DFT results

We ran rev-vdW-DF2 with spin-orbit coupling on monolayer WS2 sandwiched between two MoS2 monolayers in AbA BcB AbA registry (bottom-up stacking notation, uppercase anions, strained into a commensurate 1×1 cell) (remark: not checked against measurements) and found that its valence band edge Ev at the zone centre relative to the vacuum above the top surface is -5.457 eV, its layer-projected weight of the valence band maximum (VBM) on layer 1 from the bottom is 17 %, its layer-projected weight of the valence band maximum (VBM) on layer 2 from the bottom is 66 %, its layer-projected weight of the valence band maximum (VBM) on layer 3 from the bottom is 17 %, its energy of the conduction band bottom at 0.53 of the Γ-to-K line with the top-side vacuum level set to zero is -4.448 eV and its contribution of layer 1 from the bottom to the conduction band minimum is 37 %.